Calculated properties

Within r2SCAN+rVV10, Sm2(C4O4)3·4H2O (space group P21/c) is found to have an electron band mass of 2.60 m_e.
Within r2SCAN+rVV10, K3Pr2AcS6 (space group C2/m) is found to have an electron band mass of 0.59 m_e.
SnCaB2S6 (space group R-3) was studied in r2SCAN, where its electron band mass equals 0.75 m_e.
CsMoH2Cl8 (space group P-1) was studied in r2SCAN+U+rVV10, where its electron band mass equals 5.40 m_e.
LaNaSiS4 (space group P21) was studied in r2SCAN, where its electron band mass equals 2.20 m_e.
ruthenium tetroxide (RuO4) (space group P-43n) was studied in r2SCAN+rVV10, where its electron band mass equals 2.70 m_e.
Within r2SCAN, VCoTlS3 (space group P21/m) is found to have an electron band mass of 3.00 m_e.
SnBeAg2Te4 (space group I-42m) was studied in HSE06 with spin–orbit coupling, where its electron band mass equals 0.24 m_e.
titanium trifluoride (TiF3) (space group C2/c) was studied in r2SCAN+U, where its electron band mass equals 2.60 m_e.
Within r2SCAN+rVV10, Bi2Mg4FrSb (space group P4/mmm) is found to have an electron band mass of 0.34 m_e.
C6H7ClCoN2O3 (space group P21/c) was studied in r2SCAN+rVV10, where its electron band mass equals 19.00 m_e.
Within r2SCAN+rVV10, C15H11FN2O3S (space group P-1) is found to have an electron band mass of 4.80 m_e.
Within r2SCAN+U, SrCr3P4O14 (space group P21/c) is found to have an electron band mass of 29.00 m_e.
Within r2SCAN+rVV10, C12H18MoS6 (space group P-1) is found to have an electron band mass of 5.20 m_e.
GaRhF6 (space group C2/m) was studied in r2SCAN+rVV10, where its electron band mass equals 3.40 m_e.
modified-fluorite ruthenium dioxide was studied in HSE06, where its electron band mass equals 0.96 m_e.
Within r2SCAN+rVV10, C6H10Cl2N2 (space group C2/c) is found to have an electron band mass of 6.30 m_e.
TlAuCl3 (space group C2/m) was studied in r2SCAN+rVV10, where its electron band mass equals 1.40 m_e.
SrRbGeCl5 (space group C2/c) was studied in r2SCAN+rVV10, where its electron band mass equals 2.00 m_e.
Na3LaAc2S6 (space group C2/m) was studied in r2SCAN+rVV10, where its electron band mass equals 0.63 m_e.
AgHF4 (space group Cmcm) was studied in r2SCAN+rVV10, where its electron band mass equals 2.80 m_e.
Within r2SCAN, PdHgRb2F6 (space group Fm-3m) is found to have an electron band mass of 0.80 m_e.
Within r2SCAN, Zn4RbAs2P (space group P4/mmm) is found to have an electron band mass of 0.24 m_e.
CH3NH3SnI3 (space group Pm) was studied in r2SCAN+rVV10, where its electron band mass equals 0.23 m_e.